LuCoMnSi2 (space group I-4m2), (100) surface, 5.8 Å film by GGA-PBE → magnetic moment per atom 0.6 μB per atom